DFT results

a single Na adatom on Si(111), with one H on each top Si atom | transition-state theory on rev-vdW-DF2 with r2SCAN+rVV10's prefactor (remark: the same calculation in r2SCAN+rVV10 missed its lab check on barriers) | adatom hop rate per path along the easy diffusion direction at 25 °C: 7.7e+09 s⁻¹ | adatom hop rate per path along the easy diffusion direction at 100 °C: 2.5e+10 s⁻¹ | adatom hop rate per path along the easy diffusion direction at 250 °C: 9.7e+10 s⁻¹
adsorbed W monomer on N-modified Ru(0001) (¼ ML N) | transition-state theory on RPBE with PBEsol's prefactor (remark: not checked against measurements; the added element's arrangement is assumed) | adatom hop rate per path along the easy diffusion direction at 25 °C: 1.1 s⁻¹ | adatom hop rate per path along the easy diffusion direction at 100 °C: 340 s⁻¹ | adatom hop rate per path along the easy diffusion direction at 250 °C: 240000 s⁻¹ | adatom hop rate per path along the easy diffusion direction at 400 °C: 9e+06 s⁻¹
single bismuth atom on the (110) face of copper | transition-state theory on PBEsol with r2SCAN+rVV10's prefactor (remark: the same calculation in r2SCAN+rVV10 missed its lab check on barriers) | adatom hop rate per path along the easy diffusion direction at 25 °C: 1.9e+07 s⁻¹ | adatom hop rate per path along the easy diffusion direction at 100 °C: 1.8e+08 s⁻¹ | adatom hop rate per path along the easy diffusion direction at 250 °C: 2.3e+09 s⁻¹ | adatom hop rate per path along the easy diffusion direction at 400 °C: 9.2e+09 s⁻¹
isolated Co adatom on Mo(110) with 25% Ge in the top layer | transition-state theory on RPBE with r2SCAN+rVV10's prefactor (remark: not checked against measurements; the added element's arrangement is assumed) | adatom hop rate per path along the easy diffusion direction at 25 °C: 510 s⁻¹ | adatom hop rate per path along the easy diffusion direction at 100 °C: 46000 s⁻¹ | adatom hop rate per path along the easy diffusion direction at 250 °C: 7.8e+06 s⁻¹ | adatom hop rate per path along the easy diffusion direction at 400 °C: 1.3e+08 s⁻¹
single Ti adatom on 3% biaxially tensile-strained Al(111) | transition-state theory on RPBE with r2SCAN+rVV10's prefactor (remark: not checked against measurements) | adatom hop rate per path along the easy diffusion direction at 25 °C: 7.2e+08 s⁻¹ | adatom hop rate per path along the easy diffusion direction at 100 °C: 4e+09 s⁻¹ | adatom hop rate per path along the easy diffusion direction at 250 °C: 2.8e+10 s⁻¹ | adatom hop rate per path along the easy diffusion direction at 400 °C: 8.1e+10 s⁻¹
a single Al adatom on Rh(111) under 3% of biaxial compression | transition-state theory on PBEsol (remark: not checked against measurements; only a scale, as the barrier is under 3 kT) | adatom hop rate per path along the easy diffusion direction at 400 °C: 2.5e+11 s⁻¹
single niobium atom on the (100) face of platinum | transition-state theory on RPBE with r2SCAN+rVV10's prefactor (remark: the same calculation in r2SCAN+rVV10 missed its lab check on barriers; the adatom is metastable, as it's lower once it enters or rearranges the surface) | adatom hop rate per path along the easy diffusion direction at 25 °C: 8.4e-18 s⁻¹ | adatom hop rate per path along the easy diffusion direction at 100 °C: 7.5e-12 s⁻¹ | adatom hop rate per path along the easy diffusion direction at 250 °C: 4.5e-05 s⁻¹ | adatom hop rate per path along the easy diffusion direction at 400 °C: 0.26 s⁻¹